Simulation summary

## pristine InP(110), surface In atom (bonded to 3 P, and to Cl of the adsorbate; 0.4 Å below the adsorbate-free surface's top heavy atom; one of 2 alike) beside intact adsorbed HfCl4, coverage 0.68 per nm²
r²SCAN+rVV10 results
shortest In–P bond length: 2.51 angstrom
distance from In to its farthest bonded P neighbor: 2.56 angstrom
In–Cl bond length to the adsorbate: 2.69 angstrom